At the DFT-r2SCAN level, Sn₇C (Cm, monoclinic) shows a mean first-shell distance at the Sn site of 2.733 angstrom.